DFT results

orthorhombic Ba3In11 [Immm, No. 71] by r2SCAN => elastic stiffness C11 62.1 GPa, elastic stiffness C12 32.1 GPa, elastic stiffness C13 25.3 GPa, elastic stiffness C22 51.7 GPa, elastic stiffness C23 26.9 GPa, elastic stiffness C33 55.4 GPa
hexagonal platinum silicide [P6_3/mmc, No. 194] by r2SCAN => shortest Pt–Si bond length 2.52 angstrom
CaZr4O9 [C2/m] by r2SCAN => density of states effective mass for electrons 2.0 m_e, electron effective density of states (Nc) at 300 K 6.9e+19 cm^-3, energy offset of the second conduction band from the first 2.26 eV, hole effective mass 4.8 m_e, density of states effective mass of holes 3.5 m_e, effective density of states at the valence band edge at 300 K 1.6e+20 cm^-3
triclinic KI4Br [P-1, No. 2] by r2SCAN+rVV10 => ΔHf -0.6 eV/atom
tetragonal NaP7 [I4_1/acd, No. 142] by r2SCAN => B0 18 GPa
tetragonal InGa9Sn2 [P4/mmm, No. 123] by r2SCAN => calculated density 6.60 g/cm³
orthorhombic AgInZrS4 [Imma, No. 74] by r2SCAN shifted to the HSE06 gap => calculated absorption threshold measured from the band-gap energy 0.16 eV, E_onset (direct absorption, α = 10/μm) 2.33 eV, 589 nm absorption coefficient due to k-conserving transitions 5.4 per μm, ideal solar cell efficiency for a 0.5 μm thick absorber with direct absorption only 26.8 %
orthorhombic La6SnS4 [Cmcm, No. 63] by r2SCAN+rVV10 => PDOS(EF) of lanthanum 5d orbitals per eV per atom of La 0.86, PDOS(EF) of lanthanum 4f orbitals per eV per atom of La 0.15, PDOS(EF) of tin 5s orbitals per eV per atom of Sn 0.006, PDOS(EF) of tin 5p orbitals per eV per atom of Sn 0.13, PDOS(EF) of sulfur 3p orbitals per eV per atom of S 0.064
rhombohedral zinc silicate [R-3, No. 148] by r2SCAN => hole effective mass mh* in the (001) plane 4.8 m_e, effective hole mass along the crystallographic c axis 5.4 m_e
tetragonal Sr2Pb2GdCu3O8 [P4/mmm, No. 123] by r2SCAN => linear pressure coefficient of Eg -2.1 meV/GPa, calculated band gap volume deformation potential 0.23 eV, calculated slope of the minimum direct gap vs. ln(V/V0) -3.12 eV, d ln M/d ln V 0.06, bulk modulus (K) 112 GPa
orthorhombic SrIrO4 [Pbcm, No. 57] by r2SCAN => absolute value of the spin moment μS at the Ir site (SOC included) 0.75 μ_B
orthorhombic CsNiPu2Se4 [Cmcm, No. 63] by r2SCAN+rVV10 => N(EF) including spin-orbit coupling 0.34 per eV per atom
monoclinic C4H10N8NiS2 [C2/c, No. 15] by HSE06 => calculated bandgap energy 4.3 eV
TlSbSiSe4 [P21/m] by r2SCAN+rVV10 => zz component of the Si electric-field-gradient tensor in its principal axis system -1.58 ×10²¹ V/m², (Vxx − Vyy)/Vzz at the Si site 0.30
Ca5Cd3 [P4/mmm] by r2SCAN => mean Ca Bader volume 19.4 Å^3, mean Cd Bader volume 52.1 Å^3
LiSnSbCl6 [P312] by r2SCAN+rVV10 => mean Li Bader volume 3.7 Å^3, mean Sn Bader volume 22.3 Å^3, mean Sb Bader volume 18.5 Å^3, mean Cl Bader volume 31.5 Å^3